Computed values

r2SCAN predicts that Na2LaPaS4 in P2/m has a heat of formation of -1.89 eV per atom.
r2SCAN predicts that Mg2MnNi3 in P6_3/mmc has a heat of formation of -0.20 eV per atom.
r2SCAN predicts that Pd5ZnSb in P4/mmm has a heat of formation of -0.41 eV per atom.
r2SCAN gives YRhPdSn in F-43m a heat of formation of -0.81 eV per atom.
r2SCAN predicts that Zn2(OH)3Cl in Pnma has a heat of formation of -1.32 eV per atom.
r2SCAN+rVV10 gives Tl3TeBr7 in Cm a heat of formation of -0.66 eV per atom.
r2SCAN+U predicts that Sr2La2Cu3FeO10 in Pbam has a heat of formation of -2.35 eV per atom.
r2SCAN predicts that KCr3Se3 in P6_3/m has a heat of formation of -0.85 eV per atom.
r2SCAN predicts that La2Mg4RuAg in Amm2 has a heat of formation of -0.22 eV per atom.
r2SCAN predicts that Al3Pu(BO3)4 in C2 has a heat of formation of -3.02 eV per atom.
r2SCAN+U gives BaLaMnO4 in Pnma a heat of formation of -3.01 eV per atom.
r2SCAN gives LaRhPdSn2 in P2_1/m a heat of formation of -0.85 eV per atom.